First-principles data

lanthanum tin selenide LaSnSe [I4/mmm], v_Se⁰ defect, pure-element reservoirs, 30-atom supercell by PET-MAD-S 1.6 (machine-learned potential) => defect formation energy 3.95 eV
Sc2PdCu [P4/mmm], neutral Sc-on-Cu antisite, 32-atom cell, from the pure elements by r2SCAN+SOC => defect formation energy 1.61 eV
In₃Ga₄P₄As₃ [R3m], v_Ga⁰ defect (next to 1 As and 3 P), pure-element reservoirs, 42-atom supercell by PET-OMat-S+D3(BJ) (machine-learned potential) => defect formation energy 3.85 eV
Y₂ScNiCu₂Al₃ [Amm2], Sc_Y⁰ defect, pure-element reservoirs, 36-atom supercell by r2SCAN => defect formation energy -0.01 eV
CaAu6Zn6 [P6/mmm], neutral Au-on-Zn antisite, 39-atom cell, from the pure elements by SG4 (remark: doubtful: it includes the strain energy of another functional's geometry) => defect formation energy 0.22 eV
Co5Ni3Cu2 [Pm], neutral Ni vacancy (next to 4 Co, 2 Cu and 6 Ni), 40-atom cell, from the pure elements by PBEsol (remark: doubtful: it relaxed to a cell whose proportions differ from the given one's by over 8%) => defect formation energy 1.76 eV
Hf₈C₅N₃ [R-3m], v_N⁰ defect, pure-element reservoirs, 32-atom supercell by r2SCAN (remark: doubtful) => defect formation energy 3.84 eV
K3AlO3 [C2/m], neutral K vacancy (site 2 of 3), 28-atom cell, from the pure elements by HSE06 (remark: doubtful: it includes the strain energy of another functional's geometry) => defect formation energy 3.54 eV
CaLa3Se4 [Pm-3m], neutral Ca-on-Se antisite (next to 6 La), 32-atom cell, from the pure elements by HSE06 (remark: doubtful: it includes the strain energy of another functional's geometry) => defect formation energy 7.40 eV
InGa₅P₃As₃ [Pmm2], v_Ga⁰ defect (next to 3 As and 1 P), pure-element reservoirs, 24-atom supercell by MACE-MPA-0+D3(BJ) (machine-learned potential) => defect formation energy 2.76 eV
intermetallic Ba₅RhAu₂ [Pbam], v_Au⁰ defect, pure-element reservoirs, 32-atom supercell by r2SCAN => defect formation energy 1.69 eV
intermetallic Zr₅Zn₂Sn [Fmmm], v_Zn⁰ defect (site 1 of 2), pure-element reservoirs, 32-atom supercell by WC (remark: doubtful: it includes the strain energy of another functional's geometry) => defect formation energy 1.55 eV
Li2SO4 [Cmcm], neutral S vacancy, 42-atom cell, from the pure elements by LDA (remark: doubtful: it includes the strain energy of another functional's geometry) => defect formation energy 8.60 eV
Pb₈SSe₇ [Pmmm], Sᵢ⁰ defect, pure-element reservoirs, 32-atom supercell by SevenNet-l3i5 (machine-learned potential) => defect formation energy 1.31 eV
intermetallic Pt₇Ag₅ [P2/m], Pt_Ag⁰ defect (next to 8 Ag and 4 Pt), Pt-rich environment, 24 atoms per supercell by PBEsol => defect formation energy 0.27 eV
Ba2CN2BrI [Cm], neutral N-on-Br antisite, 28-atom cell, from the pure elements by SevenNet-l3i5+D3(BJ) (machine-learned potential) => defect formation energy 6.26 eV